Computed values

Formula & Case & Functional & Remark & Result \\
\hline
the reaction O3* → O2* + O* on Ir(111) precovered with 1.2 (EtCp) per nm² & 1.61 nm² cell & r²SCAN+rVV10//rev-vdW-DF2 & the same calculation in rev-vdW-DF2 missed its lab check on clean surfaces' barriers; no saddle, as the path falls straight to the products & energy of the highest point on the proposed reaction path with respect to the isolated adsorbed products 2.22 eV; maximum energy along the proposed reaction path, relative to the gas-phase reactant -3.33 eV \\
decomposition of Si3H8* to SiH3SiH2* + SiH3* on t-WSi2(112) with Si termination and a precoverage of 9.6 CO/nm² & supercell area of 1.24 nm² & RPBE//rev-vdW-DF2 & the surface itself rearranges; the layer rearranges into a lower form than its reference; an adsorbed state may be short-lived; the layer has a lower arrangement that the search missed; counts from the reactant's rearranged layer; the search may have missed a lower arrangement of the layer; may include a further rebuilding of the surface; the layer is metastable; a lower path may have been missed; no saddle, and the path may rise further & energy of the highest point on the proposed reaction path with respect to the isolated adsorbed products 2.75 eV \\
reaction H2O2* → 2 OH* on Mo(110) precovered with 1.1 PhMe per nm² & supercell area of 1.75 nm² & RPBE//rev-vdW-DF2 & a lower path, on which other bonds change too, may exist; no saddle, as the path falls straight to the products; a reactant or product has no intact minimum & energy of the highest point on the proposed reaction path with respect to the isolated adsorbed products 4.72 eV; maximum energy along the proposed reaction path, relative to the gas-phase reactant -0.41 eV \\
surface reaction SiH3CH3* → SiH2CH3* + H* on silicon-terminated tetragonal MoSi2(112) precovered with 6.5 CH3/nm² & supercell area of 1.24 nm² & RPBE//rev-vdW-DF2 & the surface itself rearranges; an adsorbed state may be short-lived; the layer has a lower arrangement that the search missed; the barrier may be far too high, as the path may not begin at the reactant's lowest pose; counts from the reactant's rearranged layer; the top may be too high, as its layer is in a higher form than the reactant's; may include a further rebuilding of the surface; the barrier may be far too high, as the top wasn't joined to the reactant; no saddle, as the path falls straight to the products & energy of the highest point on the proposed reaction path with respect to the isolated adsorbed products 0.98 eV \\
surface reaction Al(CH3)3(a) → Al(CH3)2(a) + CH3(a) on Al-terminated RuAl(100) with Ru preadsorbed at 22.3 atoms nm⁻² & supercell area of 1.07 nm² & optB88-vdW//rev-vdW-DF2 & the same calculation in rev-vdW-DF2 missed its lab check on clean surfaces' barriers; the program warned about an electronic state; an adsorbed state may be short-lived; the surface itself rearranges; the layer rearranges into a lower form than its reference; the layer has a lower arrangement that the search missed; the layer is metastable; no saddle was found on the path & energy of the highest point on the proposed reaction path with respect to the isolated adsorbed products 0.68 eV \\
the reaction SiH4* → SiH3* + H* on Rh(211) precovered with 5.6 Cl per nm² & 1.07 nm² cell & r²SCAN+rVV10//rev-vdW-DF2 & the same calculation in rev-vdW-DF2 missed its lab check on clean surfaces' barriers; an adsorbed state may be short-lived; no saddle, as the path falls straight to the products; the slab's lower magnetic state isn't used; the top lies below the separated reactants or products & energy of the highest point on the proposed reaction path with respect to the isolated adsorbed products 2.71 eV \\
Si2H6* → SiH3SiH2* + H* on I-precovered, Si-terminated NbSi2(10-12) (5.2 I/nm²) & supercell area of 1.53 nm² & r²SCAN+rVV10//rev-vdW-DF2 & the same calculation in rev-vdW-DF2 missed its lab check on clean surfaces' barriers; the layer rearranges into a higher form than its reference, and a lower one may exist; no saddle, as the path falls straight to the products; the top lies below the separated reactants or products & energy of the highest point on the proposed reaction path with respect to the isolated adsorbed products 0.65 eV \\
the reaction Al(CH3)3* → Al(CH3)2* + CH3* on Al-terminated Al3Ti(110) precovered with 3.6 N(CH3)2 per nm² & 1.4 nm² cell & rev-vdW-DF2 & this method missed its lab check on clean surfaces' barriers; the layer rearranges into a higher form than its reference, and a lower one may exist; an adsorbed state may be short-lived; the barrier may be far too high, as the top wasn't joined to the reactant; no saddle, as the path falls straight to the products; further bonds break past the saddle & energy of the highest point on the proposed reaction path with respect to the isolated adsorbed products 1.14 eV \\